First-principles data

N on O's site in a stack of monoclinic HfO2(010) between TiN(001) electrodes, 10.0 Å from the electrode's outer plane at interface 1, in the monoclinic HfO2, at a site bonded to 3 Hf, 9.4×10¹³ per cm² by hybrid DFT (HSE06) (remark: one site in one model; not checked against measurements) → E_form (EF = electrode Fermi level, μ referenced to molecular N2 and O2) 3.15 eV